Calculated properties

We ran r2SCAN+rVV10 on the (011) surface of CsAsTe₂ [P2₁/c] and found that its surface energy is 0.20 J/m2.
When the (111) surface of K2NaCrF6 [Fm-3m] is calculated with r2SCAN+U, the surface energy is 0.55 J/m2.
We ran r²SCAN on the (110) surface of CaCuGe₂ [Cmcm] and found that its surface energy is 0.78 J/m2.
When the (202̄1) surface of SrPdAu₄ [P6̄m2] is calculated with r²SCAN, the surface energy is 0.97 J/m2.